DFT results

Task: estimate the dielectric-dependent range-separated hybrid r²SCAN result for Mo-substitutional Rh in freestanding ML 2H-MoSe2 (remark: a charge is only barely stable).
Answer: favoured charge state q for E_F in the middle of the gap 0.00 e, upper limit of the stable charge-state range 2 e and q_min (stable charge states) -1 e

Task: estimate the LAK on r²SCAN geometries result for an In atom (bonded to 5 O; to 6 O without the defect; 2.40 Å from the defect) at an O vacancy (charge 0; the missing O was bonded to 2 In and 2 Zn; nearest metals In at 1.7 Å, Zn at 1.8 Å, In at 2.4 Å, Ga at 3.0 Å and Zn at 3.5 Å) in amorphous InGaZnO4 (remark: such values missed their lab check, which had only other elements; a learned potential made the glass; includes a lasting rearrangement of the glass).
Answer: C_Q(¹¹⁵In) 188 MHz

Task: estimate the PBE0-D3(BJ) result for gaseous ReO3Et.
Answer: molecular dipole moment 3.55 D, HOMO level -9.42 eV, calculated HOMO-LUMO separation 6.66 eV, zero-point vibrational correction 196.9 kJ mol⁻¹, standard absolute molar entropy, 298 K 366 J/(mol K) and harmonic wavenumber of the strongest infrared band 1026 cm^-1

Q: What does RPBE at r²SCAN's lattice give for N on a lattice site complexed with an interstitial O atom in diamond cubic Si (Fd-3m) (charge 0, C1 symmetry, local vibrational mode: the 2nd highest of 4)?
A: The harmonic vibrational frequency (64-site supercell, single k-point) is 729 cm^-1.

Task: estimate the r²SCAN+rVV10 result for Al-substituted Ga0.75Sc0.25N in the rocksalt structure (Al cation-site fraction 8.33%) (fully relaxed, single Ga32Sc12Al4N48 SQS).
Answer: average volume per cation 19.55 Å³

Q: What does HSE06 ΔSCF on r²SCAN+rVV10 geometries give for a surface O atom (bonded to 3 Hf, and to Hf of the adsorbate; 1.4 Å below the adsorbate-free surface's top heavy atom) beside the adsorbed product of the step O-H* + HfBr4 → O-HfBr3* + HBr on hydroxylated monoclinic HfO2(-111), with 2.3 terminal OH and 2.3 bridging OH per nm² (coverage 0.76 per nm²) (remark: its lab check passed, but had no case like this; the product may have lower forms)?
A: The O 1s core-level binding energy (CLBE, from the surface's pre-adsorption vacuum level, aligned to one measured peak) is 535.17 eV and the O 1s binding energy shift relative to the substrate peak is -0.03 eV.

Q: What does r²SCAN+rVV10//rev-vdW-DF2 give for Ru(cyclo[CH2CHCHCHCHCH])(CO)3 adsorbed on Ru(0001) precovered with 10.1 O per nm² (lateral cell area: 1.59 nm²) (remark: the same calculation in rev-vdW-DF2 missed its lab check on clean surfaces; an adsorbed state may be short-lived)?
A: The change in adsorbate binding energy from the clean surface (positive = weakened, negative = strengthened) is 2.77 eV.

Task: estimate the PBEsol ΔSCF on r²SCAN+rVV10 geometries result for a surface Al atom (bonded to 3 N, and to N of the adsorbate; level with the adsorbate-free surface's top heavy atom; one of 2 alike) beside reacted SiMe2(NMe2)2 (split into C4H12NSi (on Al and N) and C2H6N (on Al)) on clean AlN(10-10) (at a coverage of 1.08/nm²) (remark: its lab check passed, but had no case like this; other products may be lower).
Answer: Al 2p3/2 binding energy shift relative to the substrate peak 0.09 eV